Computed values

HSE06 run on Ag2CdSiSe3Te (space group Cm, monoclinic), biaxial ε_∥ = +3%, (100) plane finished: longest distance from Ag to its first shell of neighbours = 2.791 Å, strain normal to the (100) plane = -2.406 %
r²SCAN run on InGaNAs (space group R3m, rhombohedral), -3% equibiaxial strain in (0001), other strain components zero finished: mean distance to the nearest neighbour = 2.164 Å, shortest distance from In to its first shell of neighbours = 2.130 Å, longest distance from In to its first shell of neighbours = 2.184 Å